First-principles data

## [Ru(NO3)2(OH)(H2O)3] species in an aqueous medium, octahedral, doublet, ligand bound by 2 O; ligand, in any protonation state: nitrate
B3LYP-D4/C-PCM with 12 explicit outer waters results
mean bond length from Ru to the ligand's O: 2.082 Å
mean bond length from Ru to hydroxide: 1.948 Å
mean bond length from Ru to water: 2.083 Å
number of hydrogen bonds donated to the outer waters: 5
number of hydrogen bonds accepted from the outer waters: 6

## the reaction SiH2Cl2* → SiHCl2* + H* on Si-terminated NbSi2(10-12) precovered with 5.2 I per nm², 1.53 nm² cell
RPBE//rev-vdW-DF2 results
remark: the layer rearranges into a higher form than its reference, and a lower one may exist; the barrier may be far too high, as the top wasn't joined to the reactant; any barrier to entering the layer is left out; no saddle, as the path falls straight to the products
energy of the proposed path's top relative to the gas-phase reactant: 1.02 eV

## the reaction Al(acac)(CH3)* → Al(acac)* + CH3* on Al/Ru-terminated RuAl(110), acac: acetylacetonate
rev-vdW-DF2 results
remark: this method missed its lab check
activation barrier from the adsorbed reactant: 0.50 eV

## O-covered Ag(111) at a coverage of 20.8 O atoms/nm², starting from the clean surface, 0.86 nm² cell
r2SCAN+rVV10 results
remark: a rebuilt layer, which a real surface needn't reach; from a provisional projection; the slab may be too thin
mean ICOHP of the intact back bonds to Ag before the modification (lifted surface Ag bonded to 2 O of the added atoms): -0.60 eV
mean ICOHP of the intact back bonds to Ag after the modification (lifted surface Ag bonded to 2 O of the added atoms): -0.30 eV

## interstitial O atom near the interface of an Al2O3 layer on Ge(001), 6.7 Å into the Ge from interface 2, the lower (001) face of Ge against Al2O3, bonded to 2 Ge at charge 0, Fermi level at the VBM of Ge, against O2 molecules
HSE06 results
remark: one site in one model; not converged with the cell's size; not checked against measurements
formation energy (charge 0): -1.43 eV

## interstitial Cl in amorphous In-Ga-Zn oxide (In:Ga:Zn = 5:1:3), at a site where it rests at charge -1 as a chloride ion, with Cl bonded to Zn at 2.32 Å, In at 2.64 Å, Zn at 2.69 Å, Zn at 2.76 Å, Fermi level at the conduction band minimum, against ½Cl2
HSE06 results
remark: a learned potential made the glass; not checked against measurements; one site in one model; includes a lasting rearrangement of the glass
formation energy (charge -1): -1.12 eV

## PtCl2(CO) + PH3 → PtH(PH2)Cl2(CO) (gas phase, oxidative addition)
PW6B95-D3(BJ)//ωB97X-D3(BJ) results
remark: the same calculation in ωB97M-V missed its lab check on transition metals' reaction enthalpies; a species has a lower, rearranged form; the bond is only partly broken in the product
reaction enthalpy at 298 K: -81.8 kJ/mol

## α-quartz SiO2(0001) with a silanol number of 9.7 OH/nm² (all geminal), etch step (*O)SiCl3 + HCl(g) + H2O(g) → *OH + H2O(g) + SiCl4(g) (HCl breaking the last Si-O back bond, with H2O as the proton's relay; once the site has reacted with 1 HCl), 1.44 nm² cell
HSE06-D3(BJ)//r2SCAN+rVV10 results
remark: not checked against measurements; a proton is already shared or passed in the adsorbed state
co-adsorption energy of both molecules before reaction (negative if bound): -1.10 eV

## monoclinic Ga2O3, nearest-neighbor Zn_Ga–Zn_Ga pair, in its lowest form at each charge
HSE06 results
remark: the pair may not be bound; not checked against measurements
relaxation volume (charge -2, Fermi level at the valence band top): 6.5 Å³
relaxation volume (charge -2, Fermi level at the conduction band bottom): -8.4 Å³
slope of the formation energy with tensile biaxial strain in the (001) plane (charge -2, Fermi level at the valence band top): -92 meV/%
slope of the formation energy with tensile strain under uniaxial stress along [100] (charge -2, Fermi level at the valence band top): -22 meV/%

## non-crystalline In–Ga–Zn oxide with [In]:[Ga]:[Zn] = 2:3:1, O atom (of those within 4 Å) whose 1s level changes most at an O vacancy holding one H (charge +1)
r2SCAN results
remark: such values missed their lab check; a learned potential made the glass; some sites include a lasting rearrangement of the glass
size of the quadrupole coupling C_Q of ¹⁷O (mean over the 3 sites where it's bonded to 2 In and 2 Ga): 2.72 MHz
size of the quadrupole coupling C_Q of ¹⁷O (mean over the 5 sites where it's bonded to 1 In and 2 Ga): 5.71 MHz
size of the quadrupole coupling C_Q of ¹⁷O (mean over the 4 sites where it's bonded to 1 In, 1 Ga and 1 Zn): 4.84 MHz

## a regular Si-Si bond with added F near the interface of SiO2 on Si0.75Ge0.25(001) strained to Si, 1.6 Å into the Si0.75Ge0.25 from interface 1
r2SCAN results
remark: one site in one model; not checked against measurements
binding energy (positive if bound) relative to a free F atom (charge +1 before and after): 5.49 eV
binding energy (positive if bound) relative to a free F atom (Fermi level at the VBM of Si0.75Ge0.25): 4.17 eV
binding energy (positive if bound) relative to a free F atom (Fermi level at mid-gap of Si0.75Ge0.25): 3.88 eV

## hydrolysis of the Ga–As bond in the GaAs cluster model Ga(OH)2(H2O)-AsH2 by H2O in aqueous solution, 3 further explicit waters, in pure water, hydrolysis
ωB97M-V/C-PCM//B3LYP-D4 results
remark: this method missed its lab check; in ωB97M-V/SMD it lies below a neighboring minimum, so is no barrier from that side; includes the metal's uptake of water; the metal may hold too few waters
Gibbs energy of the second transition state relative to the separated reactants (Ga-As breaks, 25 °C): 26.5 kJ/mol

## the gas-phase ligand exchange MoO2I2 + BCl3 → MoO2ClI + BCl2I
ωB97X-D3(BJ) results
Mo-I distance (reacting bond in the first reactant): 2.57 Å
Mo-I Mayer bond order (reacting bond in the first reactant): 1.12
Hirshfeld charge on the Mo in the first reactant: 0.75 e
B-Cl distance (reacting bond in the second reactant): 1.74 Å
B-Cl Mayer bond order (reacting bond in the second reactant): 1.33
Hirshfeld charge on the B in the second reactant: 0.16 e

## InGaZnO4 (amorphous), reaction Zn-O + HCl → Zn-Cl + H-O of one molecule with one Zn-O bond, at one 1.97 Å bond picked for a low product, with the attacked Zn bonded to 4 O, and the leaving O to 2 Zn and 2 In at angles of 84°, 113° and 166° to the bond, in the product
r2SCAN+rVV10 results
remark: a learned potential made the glass; other bonds change too; the molecule falls apart with no barrier; the attacked bond doesn't fully break
distance from the attacked Zn to the leaving O: 2.11 Å
distance from the attacked Zn to the molecule's Cl: 2.68 Å
distance from the molecule's Cl to the transferred H: 2.91 Å
distance from the leaving O to the transferred H: 1.00 Å

## hydroxylated (0001) face of hexagonal-phase La2O3 in a rearranged configuration with OH, after exchanging 2.5 OH per square nanometer for bromine, reaction OH(surface) + HBr(g) → Br(surface) + H2O(g), 1.20 nm² cell
rev-vdW-DF2//r2SCAN+rVV10 results
remark: not checked against measurements; a rebuilt layer, which a real surface needn't reach
mean reaction energy (from 0.8 per nm² up to this coverage): -1.08 eV

## reaction Ru(EtCp)(dmpd)* + O* → Ru(cyclo[C(CH2CH3)CCHCHCH])(dmpd)* + OH* on Ru(10-15) precovered with 5.9 O per nm², 1.69 nm² cell, dmpd: 2,4-dimethylpentadienyl
rev-vdW-DF2 results
remark: the barrier may be far too high, as the path may not begin at the reactant's lowest pose; the layer rearranges into a higher form than its reference, and a lower one may exist; the search may have missed a lower arrangement of the layer
C-H distance in the transition state (breaking bond): 1.28 Å
H-O distance in the transition state (forming bond): 1.27 Å
magnitude of the transition state's imaginary frequency (rigid slab): 1059 cm-1
net Bader charge on the adsorbate in the transition state: -0.86 e
zero-point correction to the forward barrier: -0.23 eV